Calculations on the (10-10) surface of BaNi2Ge in P63/mmc (10.7 Å film) with DFT-r2SCAN yield a workfunction of 2.94 eV.

Calculations on Pt4PdCu4(100) in #139 (8.0 Å thick film) with DFT-HSE06 yield a workfunction of 4.87 eV.

With DFT-HSE06, we obtain for Mg2La3In(110) in #123 (5.5 Å thick film) a workfunction of 3.32 eV.

Calculations on a nanosheet of ZrTe2 in #166 (2-layer slab) with HSEsol+SOC (remark: doubtful) yield a workfunction of 4.95 eV.

With DFT-r2SCAN, we obtain for Sc4InBiN2(11-20) in #187 (4.9 Å thick film) a workfunction of 3.53 eV.

Calculations on CoNi3Cu2(11-20) in #156 (3.7 Å thick film) with DFT-HSE06 yield a workfunction of 4.26 eV.

With DFT-PBEsol, we obtain for Mn3Ge2(10-11) in #166 (4.2 Å thick film) (remark: doubtful) a workfunction of 4.62 eV.

Calculations on Ru2Si(100) in #12 (4.9 Å thick film) with DFT-PBEsol yield a workfunction of 4.26 eV.